formula  space group  case  method  result
PtFe2B2  Cmcm, no. 63  -  PBE  lattice constant a 3.027 Å; lattice constant b 10.08 Å; lattice constant c 12.97 Å
VTiTa2C4  C2/m, no. 12  +2% uniaxial strain along [010]  PBEsol  density of states within about 0.2 eV of the Fermi level 0.415 states/eV per atom; energy relative to the unstrained cell 6.209 meV/atom; uniaxial stress, positive in tension 9.813 GPa